DFT results

We ran HSE06 on phosphorus in place of carbon close to where SiO2 meets the polar surfaces of the 4H polytype of SiC (SiC side of interface 1 between Si-face 4H-SiC(0001) and SiO2, depth 1.2 Å, site with bonds to 4 Si) (remark: one site in one model) and found that its net spin moment, q = +1 is 0.00 μ_B, its d_min of the P atom (bond to Si, q = +1) is 2.164 Å and its atomic charge of P in the intrinsic atomic orbital basis, charge state +1 is -0.22 e.